Simulation summary

r²SCAN predicts that an O atom (bonded to 3 Ga; 2.86 Å from the defect) at an O vacancy holding one H (charge -1; as H on metal; the missing O was bonded to 3 Ga; nearest metals Ga at 1.9 Å, Ga at 2.2 Å, Ga at 2.5 Å, Ga at 2.5 Å and Ga at 2.9 Å) in amorphous In-Ga mixed oxide with a molar In-to-Ga ratio of 1:2 (remark: not checked against measurements; a learned potential made the glass; metals trap two of the electrons, and in HSE06 such forms are almost never as stable as charge +1; includes a lasting rearrangement of the glass; without the cell's charged background, about 0.2 eV higher per unit of positive charge; with the core hole its sign may differ) has an initial-state O 1s binding-energy shift (relative to its element's mean in the defect-free film) of 0.03 eV and an initial-state O 1s binding-energy shift (relative to the same atom without the defect) of -0.16 eV.
r²SCAN predicts that an O atom (bonded to 1 In and 2 Ga; 2.81 Å from the defect) at an O vacancy with one H 2.3 Å away (charge -1; as H on metal; the missing O was bonded to 2 In and 2 Zn; the metals nearest to the vacant site are Zn at 1.6 Å, In at 1.8 Å, Zn at 1.9 Å, In at 2.3 Å and Ga at 3.4 Å) in melt-quenched amorphous InGaZnO4 (quench rate 270 K/ps) (remark: not checked against measurements; a learned potential made the glass; it may ionize in a larger cell; metals trap two of the electrons, and in HSE06 such forms are almost never as stable as charge +1; without the cell's charged background, about 0.2 eV higher per unit of positive charge; with the core hole its sign may differ) has an initial-state O 1s binding-energy shift (relative to its element's mean in the defect-free film) of 0.67 eV and an initial-state O 1s binding-energy shift (relative to the same atom without the defect) of -0.25 eV.
r²SCAN predicts that an O atom (bonded to 4 In; 3.12 Å from the defect) at an O vacancy (charge +2; the missing O was bonded to 4 In; nearest metals In at 2.3 Å, In at 2.4 Å, In at 2.5 Å, In at 2.8 Å and In at 3.0 Å) in amorphous In-Ga mixed oxide with a molar In-to-Ga ratio of 2:1 (remark: not checked against measurements; a learned potential made the glass; without the cell's charged background, about 0.2 eV higher per unit of positive charge; with the core hole its sign may differ) has an initial-state O 1s binding-energy shift (relative to its element's mean in the defect-free film) of 0.39 eV and an initial-state O 1s binding-energy shift (relative to the same atom without the defect) of 0.03 eV.